Computed values

hexagonal Au6InSn (#187)
functional: GAM
remark: doubtful: it relaxed to a cell whose proportions differ from the given one's by over 8%
density of states within about 0.2 eV of the Fermi energy: 0.317 states/eV per atom

tetragonal Fe7Ga (#139), +3% isotropic strain within the (110) plane
functional: MACE-MPA-0 (machine-learned potential)
remark: without LO-TO splitting
highest optical phonon frequency at Γ: 247 cm-1